Computed values

compound & symmetry & system & theory & remark & result \\
\hline
4H-SiC & P63mc, #186 & W_C, 4H phase, hexagonal carbon site, charge state 0, W displaced on relaxation as in a vacancy-interstitial pair, averaged over crystal directions & HSE06 (partly with r2SCAN force constants) + T-matrix and Boltzmann transport & the same calculation in r2SCAN missed its lab check; from a small supercell, whose images affect the defect strongly & phononic thermal conductivity at 300 K with 1 × 10¹⁷ defects per cubic centimeter 461 W/(m·K); κph (T = 300 K, n_def = 1 × 10¹⁸ cm⁻³) 405 W/(m·K); κph (T = 300 K, n_def = 1 × 10¹⁹ cm⁻³) 269 W/(m·K); lattice heat conductivity for 1 × 10²⁰ defects per cubic centimetre at 300 K 105 W/(m·K) \\
β-Si3N4 & P63/m, #176 & Be_Si, q = -2, defect density 1×10²⁰ cm⁻³, without phonon-carrier scattering, orientational average & PBEsol (partly with r2SCAN force constants) + T-matrix and Boltzmann transport & the same calculation in r2SCAN missed its lab check on dopants that give free carriers; the defect's scattering is probably a little low; the change in the bonds probably reaches beyond the atoms calculated; this method makes the pure crystal's conductivity far too high & κph at 300 K for a 20 nm phonon-boundary scattering length 20.3 W/(m·K); κph at 300 K for a 100 nm phonon-boundary scattering length 46.8 W/(m·K); κph at 300 K for a 1000 nm phonon-boundary scattering length 92.4 W/(m·K) \\
wurtzite AlN & P63mc & Cr on Al's site, charge +1, 2 unpaired electrons, no free-carrier scattering, 1e20 defects/cm³, averaged over directions & r2SCAN + T-matrix and Boltzmann transport & this method missed its lab check on dopants that give free carriers; leaves out scattering by the defect's spin or reorientation & LTC at 300 K with the defect modelled solely by its mass difference ΔM 242 W/(m·K) \\
Si & - & Sn_Si, charge state q = 0 & HSE06 (partly with r2SCAN force constants) + T-matrix and Boltzmann transport & the same calculation in r2SCAN missed its lab check & phononic thermal conductivity at 300 K with 1 × 10¹⁷ defects per cubic centimeter 173 W/(m·K); κph (T = 300 K, n_def = 1 × 10¹⁸ cm⁻³) 166 W/(m·K); κph (T = 300 K, n_def = 1 × 10¹⁹ cm⁻³) 139 W/(m·K); lattice heat conductivity for 1 × 10²⁰ defects per cubic centimetre at 300 K 78.9 W/(m·K); κL at 300 K with 1 × 10²¹ defects/cm³ 27.1 W/(m·K) \\
corundum (Al2O3) & - & Mo_Al, q = +3, defect density 1×10²⁰ cm⁻³, without phonon-carrier scattering, orientational average & r2SCAN + T-matrix and Boltzmann transport & this method missed its lab check on dopants that give free carriers; may not be converged in the phonon mesh & LTC at 300 K with the defect modelled solely by its mass difference ΔM 31.7 W/(m·K) \\
zinc-blende GeSi & F-43m & interstitial O, ordered model, neutral, 1e20 defects/cm³ & PBEsol (partly with r2SCAN force constants) + T-matrix and Boltzmann transport & the same calculation in r2SCAN missed its lab check; from a small supercell, whose images affect the defect strongly; the real, disordered material conducts heat much less well; rough, as an atom is too loosely held to be harmonic & κph at 300 K for a 20 nm phonon-boundary scattering length 7.93 W/(m·K); κph at 300 K for a 100 nm phonon-boundary scattering length 17.3 W/(m·K); κph at 300 K for a 1000 nm phonon-boundary scattering length 34.5 W/(m·K) \\
bixbyite In2O3 & Ia-3 & W on In's site, C2-symmetric In site, charge +3, no free-carrier scattering, 1e20 defects/cm³ & r2SCAN + T-matrix and Boltzmann transport & this method missed its lab check on dopants that give free carriers; the defect's scattering is probably a little low & κph at 300 K for a 20 nm phonon-boundary scattering length 3.17 W/(m·K); κph at 300 K for a 100 nm phonon-boundary scattering length 5.01 W/(m·K); κph at 300 K for a 1000 nm phonon-boundary scattering length 8.36 W/(m·K) \\
Ge & - & Ga_Ge, defect charge -1, concentration 1e20 cm⁻³, carrier-phonon scattering not included & HSE06 (partly with r2SCAN force constants) + T-matrix and Boltzmann transport & the same calculation in r2SCAN missed its lab check on dopants that give free carriers & κph at 300 K for a 20 nm phonon-boundary scattering length 8.50 W/(m·K); κph at 300 K for a 100 nm phonon-boundary scattering length 19.2 W/(m·K); κph at 300 K for a 1000 nm phonon-boundary scattering length 36.4 W/(m·K) \\
ZnInGaO4 & R3m & Y on Zn's site, ordered model, charge +1, no free-carrier scattering, 1e20 defects/cm³, averaged over directions & PBEsol (partly with r2SCAN force constants) + T-matrix and Boltzmann transport & the same calculation in r2SCAN missed its lab check on dopants that give free carriers; the defect's scattering is probably a little low; the real, disordered material conducts heat much less well & κph at 300 K for a 20 nm phonon-boundary scattering length 4.96 W/(m·K); κph at 300 K for a 100 nm phonon-boundary scattering length 8.30 W/(m·K); κph at 300 K for a 1000 nm phonon-boundary scattering length 13.6 W/(m·K) \\
ZnO & - & Sb_Zn, q = +1, defect density 1×10²⁰ cm⁻³, without phonon-carrier scattering, orientational average & HSE06 (partly with r2SCAN force constants) + T-matrix and Boltzmann transport & the same calculation in r2SCAN missed its lab check on dopants that give free carriers; the defect's scattering is probably a little low & lattice thermal conductivity κL at 300 K including only the force-constant perturbation of the defect 23.6 W/(m·K) \\
B3 AlP & - & Si_i, defect charge +2, concentration 1e20 cm⁻³, carrier-phonon scattering not included & r2SCAN + T-matrix and Boltzmann transport & this method missed its lab check on dopants that give free carriers; the defect's scattering is probably a little low; rough, as an atom is too loosely held to be harmonic & lattice thermal conductivity κL at 300 K with the defect modeled as a massless force-constant perturbation 35.8 W/(m·K) \\
zinc-blende BN & - & Sb_B, uncharged defects, concentration 1×10^20 cm^-3 & HSE06 (partly with r2SCAN force constants) + T-matrix and Boltzmann transport & the same calculation in r2SCAN missed its lab check; from a small supercell, whose images affect the defect strongly & κph at 300 K for a 20 nm phonon-boundary scattering length 49.7 W/(m·K); κph at 300 K for a 100 nm phonon-boundary scattering length 101 W/(m·K); κph at 300 K for a 1000 nm phonon-boundary scattering length 146 W/(m·K) \\
AlAs & - & Cu_i, defect charge +1, concentration 1e20 cm⁻³, carrier-phonon scattering not included & r2SCAN + T-matrix and Boltzmann transport & this method missed its lab check on dopants that give free carriers; the defect's scattering is probably a little low & lattice thermal conductivity κL at 300 K with the defect modeled as a massless force-constant perturbation 53.4 W/(m·K) \\
monoclinic Ga2O3 & - & N_O, neutral defect with 1 unpaired electron on the three-coordinate oxygen site (two bonds to tetrahedral gallium), at 1×10²⁰ cm⁻³, orientationally averaged & PBEsol (partly with r2SCAN force constants) + T-matrix and Boltzmann transport & the same calculation in r2SCAN missed its lab check; leaves out scattering by the defect's spin or reorientation & LTC at 300 K with the defect modelled solely by its mass difference ΔM 17.0 W/(m·K); lattice thermal conductivity κL at 300 K including only the force-constant perturbation of the defect 16.5 W/(m·K) \\
MgO & Fm-3m & Sc on Mg's site, charge +1, no free-carrier scattering & HSE06 (partly with r2SCAN force constants) + T-matrix and Boltzmann transport & the same calculation in r2SCAN missed its lab check on dopants that give free carriers; the defect's scattering is probably a little low & phononic thermal conductivity at 300 K with 1 × 10¹⁷ defects per cubic centimeter 54.9 W/(m·K); κph (T = 300 K, n_def = 1 × 10¹⁸ cm⁻³) 54.8 W/(m·K); κph (T = 300 K, n_def = 1 × 10¹⁹ cm⁻³) 54.2 W/(m·K); lattice heat conductivity for 1 × 10²⁰ defects per cubic centimetre at 300 K 49.4 W/(m·K); κL at 300 K with 1 × 10²¹ defects/cm³ 33.7 W/(m·K) \\
InP & - & Mo_In, 1 × 10^20 defects per cm^3, each with charge +1 and 2 unpaired electrons, no phonon scattering by free carriers & HSE06 (partly with r2SCAN force constants) + T-matrix and Boltzmann transport & the same calculation in r2SCAN missed its lab check on dopants that give free carriers; the defect's scattering is probably a little low; leaves out scattering by the defect's spin or reorientation & lattice thermal conductivity κL at 300 K including only the force-constant perturbation of the defect 42.5 W/(m·K) \\
C & Fd-3m, #227 & F_C, +1 charge state, excluding phonon scattering by free carriers & HSE06 (partly with r2SCAN force constants) + T-matrix and Boltzmann transport & the same calculation in r2SCAN missed its lab check on dopants that give free carriers; from a small supercell, whose images affect the defect strongly & phononic thermal conductivity at 300 K with 1 × 10¹⁷ defects per cubic centimeter 2590 W/(m·K); κph (T = 300 K, n_def = 1 × 10¹⁸ cm⁻³) 2430 W/(m·K); κph (T = 300 K, n_def = 1 × 10¹⁹ cm⁻³) 1690 W/(m·K); lattice heat conductivity for 1 × 10²⁰ defects per cubic centimetre at 300 K 673 W/(m·K) \\
cubic BAs & - & F_As, charge state -1, 1 unpaired electron, off-center F, free-carrier scattering neglected & PBEsol (partly with r2SCAN force constants) + T-matrix and Boltzmann transport & the same calculation in r2SCAN missed its lab check on dopants that give free carriers; leaves out scattering by the defect's spin or reorientation & phononic thermal conductivity at 300 K with 1 × 10¹⁷ defects per cubic centimeter 1220 W/(m·K); κph (T = 300 K, n_def = 1 × 10¹⁸ cm⁻³) 963 W/(m·K); κph (T = 300 K, n_def = 1 × 10¹⁹ cm⁻³) 364 W/(m·K); lattice heat conductivity for 1 × 10²⁰ defects per cubic centimetre at 300 K 94.0 W/(m·K) \\
zinc-blende GaP & F-43m & Ge on Ga's site, charge +1, no free-carrier scattering, 1e20 defects/cm³ & PBEsol (partly with r2SCAN force constants) + T-matrix and Boltzmann transport & the same calculation in r2SCAN missed its lab check on dopants that give free carriers; the defect's scattering is probably a little low & κph at 300 K for a 20 nm phonon-boundary scattering length 7.74 W/(m·K); κph at 300 K for a 100 nm phonon-boundary scattering length 20.3 W/(m·K); κph at 300 K for a 1000 nm phonon-boundary scattering length 51.0 W/(m·K) \\
wurtzite GaN & P63mc & vacancy on N's site, charge +3, no free-carrier scattering, averaged over directions & r2SCAN + T-matrix and Boltzmann transport & this method missed its lab check on dopants that give free carriers; the defect's scattering is probably a little low; a lower structure may have been missed; this charge state may not be the stable one & phononic thermal conductivity at 300 K with 1 × 10¹⁷ defects per cubic centimeter 240 W/(m·K); κph (T = 300 K, n_def = 1 × 10¹⁸ cm⁻³) 233 W/(m·K); κph (T = 300 K, n_def = 1 × 10¹⁹ cm⁻³) 192 W/(m·K); lattice heat conductivity for 1 × 10²⁰ defects per cubic centimetre at 300 K 93.5 W/(m·K); κL at 300 K with 1 × 10²¹ defects/cm³ 30.2 W/(m·K) \\
rutile SnO2 & P42/mnm, #136 & Zr_Sn, neutral charge state, isotropic average & HSE06 (partly with r2SCAN force constants) + T-matrix and Boltzmann transport & the same calculation in r2SCAN missed its lab check & phononic thermal conductivity at 300 K with 1 × 10¹⁷ defects per cubic centimeter 47.7 W/(m·K); κph (T = 300 K, n_def = 1 × 10¹⁸ cm⁻³) 47.7 W/(m·K); κph (T = 300 K, n_def = 1 × 10¹⁹ cm⁻³) 47.3 W/(m·K); lattice heat conductivity for 1 × 10²⁰ defects per cubic centimetre at 300 K 44.6 W/(m·K); κL at 300 K with 1 × 10²¹ defects/cm³ 33.5 W/(m·K) \\
monoclinic HfO2 & P21/c & B on Hf's site, charge -1, B relaxed off the site, like an interstitial beside a vacancy, no free-carrier scattering, averaged over directions & HSE06 (partly with r2SCAN force constants) + T-matrix and Boltzmann transport & the same calculation in r2SCAN missed its lab check on dopants that give free carriers; the defect's scattering is probably a little low; the host's anharmonic force constants fit less well than usual & phononic thermal conductivity at 300 K with 1 × 10¹⁷ defects per cubic centimeter 13.1 W/(m·K); κph (T = 300 K, n_def = 1 × 10¹⁸ cm⁻³) 13.0 W/(m·K); κph (T = 300 K, n_def = 1 × 10¹⁹ cm⁻³) 12.6 W/(m·K); lattice heat conductivity for 1 × 10²⁰ defects per cubic centimetre at 300 K 9.84 W/(m·K); κL at 300 K with 1 × 10²¹ defects/cm³ 4.72 W/(m·K) \\
cubic BP & - & S_P, +1 charge state, excluding phonon scattering by free carriers & HSE06 (partly with r2SCAN force constants) + T-matrix and Boltzmann transport & the same calculation in r2SCAN missed its lab check on dopants that give free carriers & phononic thermal conductivity at 300 K with 1 × 10¹⁷ defects per cubic centimeter 536 W/(m·K); κph (T = 300 K, n_def = 1 × 10¹⁸ cm⁻³) 535 W/(m·K); κph (T = 300 K, n_def = 1 × 10¹⁹ cm⁻³) 533 W/(m·K); lattice heat conductivity for 1 × 10²⁰ defects per cubic centimetre at 300 K 511 W/(m·K); κL at 300 K with 1 × 10²¹ defects/cm³ 388 W/(m·K) \\
wurtzite BeO & P63mc, #186 & Si_Be, charge state +2, free-carrier scattering neglected, directionally averaged & HSE06 (partly with r2SCAN force constants) + T-matrix and Boltzmann transport & the same calculation in r2SCAN missed its lab check on dopants that give free carriers; the defect's scattering is probably a little low & phononic thermal conductivity at 300 K with 1 × 10¹⁷ defects per cubic centimeter 382 W/(m·K); κph (T = 300 K, n_def = 1 × 10¹⁸ cm⁻³) 378 W/(m·K); κph (T = 300 K, n_def = 1 × 10¹⁹ cm⁻³) 341 W/(m·K); lattice heat conductivity for 1 × 10²⁰ defects per cubic centimetre at 300 K 203 W/(m·K); κL at 300 K with 1 × 10²¹ defects/cm³ 81.7 W/(m·K) \\